rock-salt LaAs [Fm-3m], (001) surface, 6.2 Å film / GGA-PBE (remark: doubtful) / E_vac − EF: 3.33 eV
Li3Al2GaO6 [P31m], (10-10) surface, 9.3 Å film / GGA-PBE / calculated band gap Eg: 2.02 eV